{"compound": "MoSBr", "space_group": "F-43m", "system": "temperature: 300", "method": "Boltzmann equation in PBEsol", "mean lattice thermal conductivity at 300 K by the Boltzmann equation in PBEsol [W/(m K)]": 6.60}